Calculated properties

According to DFT-r2SCAN, ordered Cd0.25Zn0.75S (space group R3m, rhombohedral) (under 3 GPa) has a (V − V0)/V0 of -3.768 %.
At the DFT-r2SCAN level, SrAg2PbCl6 (space group R-3) (at 4.5 GPa) shows a (V − V0)/V0 of -14.56 %.